Calculated properties

Task: estimate the r2SCAN+rVV10 result for Sr6BeTh6F30 [R-3].
Answer: density 6.55 g/cm³, energy above competing phases 37 meV/atom and cohesive energy 5.98 eV/atom

Q: What does r2SCAN give for MgCrMoO₄ [#5]?
A: The largest atomic moment is 2.39 μB and the magnetisation is 0.00 T.

Q: What does r2SCAN give for CsLaS₂ [#166]?
A: The energy of formation is -2.18 eV/atom.

Task: estimate the r2SCAN result for a (100)-oriented surface of SnGe₂₅Si₁₄ [#81].
Answer: surface energy 1.16 J/m2

Q: What does r2SCAN give for a (110)-oriented surface of LiMgPt₂ [#225]?
A: The work function is 4.20 eV.

Task: estimate the r2SCAN result for CsHf₆Ta₆Ge₃C₆Cl₆ [#189].
Answer: net moment 0.00 μB/atom

Task: estimate the r2SCAN result for a (102)-oriented surface of Pd₃Pb₃Bi₄ [#83].
Answer: surface energy 0.49 J/m2

Task: estimate the r2SCAN result for the (10-14) surface of ZrTaC2 [R-3m].
Answer: adsorption energy of CO by r2SCAN -0.77 eV

Task: estimate the r2SCAN+rVV10 result for AlSbI₄Br₂ [#2].
Answer: energy of formation -0.70 eV/atom

Q: What does HSE06 give for ZnPSe₂S [#2]?
A: The calculated least direct gap is 3.34 eV, the density is 3.57 g/cm³ and the energy above competing phases is 8 meV/atom.

Q: What does r2SCAN give for ScAlW₃O₁₂ [#198]?
A: The calculated band gap is 4.71 eV.

Task: estimate the a calculation of effective masses (r2SCAN on HSE06's structure, without spin-orbit coupling) result for Zn4B6O13 [I-43m].
Answer: density-of-states mass of the electrons 0.64 mₑ, density-of-states mass of the holes 13.61 mₑ, mean hole mass 4.60 mₑ, electrons' least distance to the next band, among the states near their edge 3.72 eV, electron mass in the lightest direction 0.66 mₑ and electron mass in the heaviest direction 0.66 mₑ

Q: What does r2SCAN+rVV10 give for SeO₂ [#26]?
A: The hole self-trapping energy is 0.42 eV and the depth of the self-trapped hole's level is 1.29 eV.

Q: What does HSE06 give for SrCu₇Mn₄AlGe₃Se₁₆ [#1]?
A: The volume is 23.7 Å³/atom.

Q: What does r2SCAN+rVV10 give for a (100)-oriented surface of TlVO₃ [#57]?
A: The surface energy is 0.39 J/m2.

Task: estimate the r2SCAN result for W2Mo2C3O2 [R-3m].
Answer: energy of formation -0.78 eV/atom

Task: estimate the r2SCAN result for TaRhPt [#62].
Answer: volume 15.6 Å³/atom

Q: What does r2SCAN+rVV10 give for the (11-20) surface of BaSiTeO6 [P312]?
A: The surface energy is 1.21 J/m2.

Q: What does r2SCAN give for the (102) surface of La4O4TeSe [P4/mmm]?
A: The surface energy is 0.79 J/m2.

Task: estimate the PBEsol result for Pt₂Ti₄N₃ [#164].
Answer: calculated band gap 0.00 eV

Task: estimate the r2SCAN+rVV10 result for Ca₂Sc₂O₅ [#166].
Answer: density 3.81 g/cm³, energy above competing phases 77 meV/atom and cohesive energy 6.59 eV/atom

Task: estimate the r2SCAN result for the (0001) surface of Sc3WRe5 [P63/mcm].
Answer: surface energy 2.70 J/m2

Task: estimate the r2SCAN result for Ni3PtSi4 [P21/m].
Answer: bulk modulus 184 GPa

Q: What does r2SCAN give for NbCo₄P₂ [#136]?
A: The volume is 11.5 Å³/atom.